According to HSE06 + SOC, electrons in Ba3Zr2TiO9 (P-3m1) has a Seebeck coefficient at 600 K and a carrier concentration of 1e+18 cm⁻³ of -688 μV K⁻¹, a Seebeck coefficient at 600 K and a carrier concentration of 1e+19 cm⁻³ of -490 μV K⁻¹, a Seebeck coefficient at 600 K and a carrier concentration of 1e+20 cm⁻³ of -296 μV K⁻¹ and a Seebeck coefficient at 600 K and a carrier concentration of 1e+21 cm⁻³ of -128 μV K⁻¹.
According to r2SCAN + SOC, p-type carriers in wurtzite magnesium telluride (P63mc) has a Seebeck coefficient at 600 K and a carrier concentration of 1e+18 cm⁻³ of 647 μV K⁻¹, a Seebeck coefficient at 600 K and a carrier concentration of 1e+19 cm⁻³ of 449 μV K⁻¹, a Seebeck coefficient at 600 K and a carrier concentration of 1e+20 cm⁻³ of 255 μV K⁻¹ and a Seebeck coefficient at 600 K and a carrier concentration of 1e+21 cm⁻³ of 94 μV K⁻¹.
At the HSE06 + SOC level, electrons in Tl2TiF6 (P-3m1) (remark: The electrons are so heavy that they may hop rather than move in bands, which the calculation assumes) shows a Seebeck coefficient at 600 K and a carrier concentration of 1e+18 cm⁻³ of -891 μV K⁻¹, a Seebeck coefficient at 600 K and a carrier concentration of 1e+19 cm⁻³ of -693 μV K⁻¹, a Seebeck coefficient at 600 K and a carrier concentration of 1e+20 cm⁻³ of -494 μV K⁻¹ and a Seebeck coefficient at 600 K and a carrier concentration of 1e+21 cm⁻³ of -295 μV K⁻¹.
At the r2SCAN + SOC level, electrons in NaZn(SO4)F (C2/c) shows a Seebeck coefficient at 600 K and a carrier concentration of 1e+18 cm⁻³ of -497 μV K⁻¹, a Seebeck coefficient at 600 K and a carrier concentration of 1e+19 cm⁻³ of -301 μV K⁻¹ and a Seebeck coefficient at 600 K and a carrier concentration of 1e+20 cm⁻³ of -126 μV K⁻¹.
According to HSE06 + SOC, electrons in In4Sn3O12 (P1) has a Seebeck coefficient at 600 K and a carrier concentration of 1e+18 cm⁻³ of -386 μV K⁻¹, a Seebeck coefficient at 600 K and a carrier concentration of 1e+19 cm⁻³ of -197 μV K⁻¹ and a Seebeck coefficient at 600 K and a carrier concentration of 1e+20 cm⁻³ of -62 μV K⁻¹.
At the r2SCAN + SOC level, holes in SrTaAsO6 (P312) (remark: The holes are so heavy that they may hop rather than move in bands, which the calculation assumes) shows a Seebeck coefficient at 600 K and a carrier concentration of 1e+18 cm⁻³ of 853 μV K⁻¹, a Seebeck coefficient at 600 K and a carrier concentration of 1e+19 cm⁻³ of 655 μV K⁻¹, a Seebeck coefficient at 600 K and a carrier concentration of 1e+20 cm⁻³ of 456 μV K⁻¹ and a Seebeck coefficient at 600 K and a carrier concentration of 1e+21 cm⁻³ of 258 μV K⁻¹.
At the HSE06 + SOC level, negative charge carriers (e⁻) in bismuth oxyselenide (I4/mmm) shows a Seebeck coefficient at 600 K and a carrier concentration of 1e+18 cm⁻³ of -394 μV K⁻¹, a Seebeck coefficient at 600 K and a carrier concentration of 1e+19 cm⁻³ of -207 μV K⁻¹ and a Seebeck coefficient at 600 K and a carrier concentration of 1e+20 cm⁻³ of -96 μV K⁻¹.
At the r2SCAN + SOC level, negative charge carriers (e⁻) in half-Heusler magnesium silver antimonide (remark: The undoped crystal's own electrons and holes change the coefficient by 10 μV/K or more up to 10²¹ per cm³ at 300 K, up to 10²¹ at 600 K and up to 10²¹ at 900 K, and the second set's often at heavier doping and lower temperature too. Those values hang on the overlap, and on giving electrons and holes the same relaxation time. r2SCAN can close a real gap. HSE06 gives these bands no gap) shows a Seebeck coefficient at 600 K and a carrier concentration of 1e+18 cm⁻³ of 0 μV K⁻¹, a Seebeck coefficient at 600 K and a carrier concentration of 1e+19 cm⁻³ of 0 μV K⁻¹, a Seebeck coefficient at 600 K and a carrier concentration of 1e+20 cm⁻³ of -2 μV K⁻¹ and a Seebeck coefficient at 600 K and a carrier concentration of 1e+21 cm⁻³ of -16 μV K⁻¹.
At the r2SCAN + SOC level, p-type carriers in CuHg2AlSe4 (I-4) (remark: The undoped crystal's own electrons and holes change the coefficient by 10 μV/K or more up to 10¹⁸ per cm³ at 300 K, up to 10¹⁹ at 600 K and up to 10²⁰ at 900 K, and the second set's often at heavier doping and lower temperature too. Those values, of which some even have their sign reversed, hang on the gap, and on giving electrons and holes the same relaxation time. r2SCAN usually makes a gap too narrow. HSE06 gives these bands a gap of 0.82 eV) shows a Seebeck coefficient at 600 K and a carrier concentration of 1e+18 cm⁻³ of -98 μV K⁻¹, a Seebeck coefficient at 600 K and a carrier concentration of 1e+19 cm⁻³ of 153 μV K⁻¹, a Seebeck coefficient at 600 K and a carrier concentration of 1e+20 cm⁻³ of 289 μV K⁻¹ and a Seebeck coefficient at 600 K and a carrier concentration of 1e+21 cm⁻³ of 135 μV K⁻¹.
According to r2SCAN + SOC, negative charge carriers (e⁻) in Zr2SeS3 (C2/m) (remark: The undoped crystal's own electrons and holes change the coefficient by 10 μV/K or more up to 10¹⁸ per cm³ at 900 K, and the second set's often at heavier doping and lower temperature too. Those values hang on the gap, and on giving electrons and holes the same relaxation time. r2SCAN usually makes a gap too narrow. HSE06 gives these bands a gap of 1.26 eV) has a Seebeck coefficient at 600 K and a carrier concentration of 1e+18 cm⁻³ of -635 μV K⁻¹, a Seebeck coefficient at 600 K and a carrier concentration of 1e+19 cm⁻³ of -439 μV K⁻¹, a Seebeck coefficient at 600 K and a carrier concentration of 1e+20 cm⁻³ of -247 μV K⁻¹ and a Seebeck coefficient at 600 K and a carrier concentration of 1e+21 cm⁻³ of -87 μV K⁻¹.
At the r2SCAN + SOC level, p-type carriers in Cu2TiTe3 (C2/m) (remark: The undoped crystal's own electrons and holes change the coefficient by 10 μV/K or more up to 10²⁰ per cm³ at 300 K, up to 10²⁰ at 600 K and up to 10²⁰ at 900 K, and the second set's often at heavier doping and lower temperature too. Those values hang on the overlap, and on giving electrons and holes the same relaxation time. r2SCAN can close a real gap. HSE06 gives these bands a gap of 0.32 eV) shows a Seebeck coefficient at 600 K and a carrier concentration of 1e+18 cm⁻³ of 21 μV K⁻¹, a Seebeck coefficient at 600 K and a carrier concentration of 1e+19 cm⁻³ of 27 μV K⁻¹, a Seebeck coefficient at 600 K and a carrier concentration of 1e+20 cm⁻³ of 78 μV K⁻¹ and a Seebeck coefficient at 600 K and a carrier concentration of 1e+21 cm⁻³ of 64 μV K⁻¹.
At the r2SCAN + SOC level, p-type carriers in Na5Hf2F13 (C2/m) (remark: The holes are so heavy that they may hop rather than move in bands, which the calculation assumes) shows a Seebeck coefficient at 600 K and a carrier concentration of 1e+18 cm⁻³ of 826 μV K⁻¹, a Seebeck coefficient at 600 K and a carrier concentration of 1e+19 cm⁻³ of 628 μV K⁻¹, a Seebeck coefficient at 600 K and a carrier concentration of 1e+20 cm⁻³ of 429 μV K⁻¹ and a Seebeck coefficient at 600 K and a carrier concentration of 1e+21 cm⁻³ of 228 μV K⁻¹.